Formula  System  Theory  Remark  Result
interstitial C at the Σ5 (310)[001] symmetric tilt grain boundary in L12 Al₃Sc  one solute atom per 1.06 nm²  RPBE  not checked against measurements  segregation energy of the most favorable segregation site, with respect to an interstitial site in bulk Al₃Sc (negative for binding) -0.75 eV
interstitial N at the coincidence interface of Al3Sc(111) with N-terminated TiN(111)  one solute atom per 0.87 nm², matched at 1:4 surface cells, rotated by 0°, TiN strained by -3.4% and -3.4%  PBEsol  not checked against measurements; an idealized interface, with no sites tried inside the TiN  segregation energy of the most favorable segregation site, with respect to an interstitial site in bulk Al₃Sc (negative for binding) 0.03 eV
interstitial N at the metastable form of the coincidence interface of Al3Sc(111) with N-terminated wurtzite AlN(000-1)  most stable interstitial site, one solute atom per 1.16 nm², matched at 4:13 surface cells, rotated by 13.9°, AlN strained by 3.2% and 3.2%  r2SCAN  not checked against measurements; an idealized interface, with no sites tried inside the AlN; the clean interface may be only metastable  segregation energy referenced to an interstitial site in bulk Al₃Sc (negative values favor segregation) -2.01 eV